According to HSE06, ordered Hf₀.₅Zr₀.₅CrMo (Imm2) has a calculated band gap of 0.00 eV.